{"compound": "melt-quenched amorphous Zr18.2Y11.3Al6.9O63.6", "method": "DFT-r2SCAN", "remark": "a learned potential made the glass", "DC dielectric constant": 18.7}
{"compound": "melt-quenched amorphous Si34.5Al3O40.6N21.9", "method": "DFT-r2SCAN", "remark": "a learned potential made the glass", "DC dielectric constant": 5.96}
{"compound": "melt-quenched amorphous Si28.8Y11.2O31.2N28.8", "method": "DFT-r2SCAN", "remark": "a learned potential made the glass", "DC dielectric constant": 10.5}
{"compound": "melt-quenched amorphous Si24.5B16.3O30.8N28.4", "method": "DFT-r2SCAN", "remark": "a learned potential made the glass", "DC dielectric constant": 5.31}
{"compound": "melt-quenched amorphous Sn17.3Zn10In6.9Ga4.2O61.5", "method": "DFT-r2SCAN", "remark": "a learned potential made the glass", "DC dielectric constant": 14.7}
{"compound": "melt-quenched amorphous Zr18.8Al17.4O63.8", "method": "DFT-r2SCAN", "remark": "a learned potential made the glass", "DC dielectric constant": 16.5}
{"compound": "amorphous In63Zn21Sn16 oxide", "method": "DFT-r2SCAN", "remark": "a learned potential made the glass", "DC dielectric constant": 16.8}
{"compound": "amorphous Hf63Si37 oxide", "method": "DFT-r2SCAN", "remark": "a learned potential made the glass", "DC dielectric constant": 11.7}
{"compound": "melt-quenched amorphous ITO (Sn:In = 51:49)", "method": "DFT-r2SCAN", "remark": "a learned potential made the glass", "DC dielectric constant": 15.1}
{"compound": "melt-quenched amorphous Si25.7Al7.7Ca1.8O64.8", "method": "DFT-r2SCAN", "remark": "a learned potential made the glass", "DC dielectric constant": 4.89}
{"compound": "melt-quenched amorphous Hf35.7Al3.1O31.2N30", "method": "DFT-r2SCAN", "remark": "a learned potential made the glass", "DC dielectric constant": 24.0}
{"compound": "amorphous Zr67Si33 oxynitride with 22% N", "method": "DFT-r2SCAN", "remark": "a learned potential made the glass", "DC dielectric constant": 17.2}
{"compound": "melt-quenched amorphous In15.5Si10.3Al5.5Sn5.5O63.2", "method": "DFT-r2SCAN", "remark": "a learned potential made the glass", "DC dielectric constant": 11.2}
{"compound": "amorphous Hf57Ba43 oxide", "method": "DFT-r2SCAN", "remark": "a learned potential made the glass", "DC dielectric constant": 15.5}
{"compound": "amorphous Hf77Zr17Si6 oxynitride with 18% N", "method": "DFT-r2SCAN", "remark": "a learned potential made the glass", "DC dielectric constant": 19.8}
{"compound": "amorphous Hf79Te21 oxide", "method": "DFT-r2SCAN", "remark": "a learned potential made the glass", "DC dielectric constant": 18.2}
{"compound": "melt-quenched amorphous Hf20.8Sc8.2Al6.8O64.2", "method": "DFT-r2SCAN", "remark": "a learned potential made the glass", "DC dielectric constant": 16.7}
{"compound": "melt-quenched amorphous germanium-arsenic-selenium (42 at.% Ge, 28 at.% As and 30 at.% Se)", "method": "DFT-r2SCAN", "remark": "a learned potential made the glass", "DC dielectric constant": 18.9}
{"compound": "amorphous La95Hf5 oxide", "method": "DFT-r2SCAN", "remark": "a learned potential made the glass", "DC dielectric constant": 29.3}
{"compound": "melt-quenched amorphous Hf15.8Al14La7O63.2", "method": "DFT-r2SCAN", "remark": "a learned potential made the glass", "DC dielectric constant": 15.5}
{"compound": "amorphous Zn66Si18Ga16 oxide", "method": "DFT-r2SCAN", "remark": "a learned potential made the glass", "DC dielectric constant": 10.9}
{"compound": "amorphous In31Zn27Sn26Al16 oxide", "method": "DFT-r2SCAN", "remark": "a learned potential made the glass", "DC dielectric constant": 13.6}
{"compound": "melt-quenched amorphous Hf18.3Nb7.4Ti6.4O67.9", "method": "DFT-r2SCAN", "remark": "a learned potential made the glass", "DC dielectric constant": 21.3}
{"compound": "melt-quenched amorphous Ta13.9Ba13.5Zr5.3Si2.8O64.5", "method": "DFT-r2SCAN", "remark": "a learned potential made the glass", "DC dielectric constant": 13.9}